Computed values

Compound, Symmetry, Method, SR exact-exchange weight from optimal tuning [%], Spread of the Wannier function used for tuning [Å²]
YInSe2, R-3m, an optimally tuned hybrid (PBE-based), 29.6, 2.83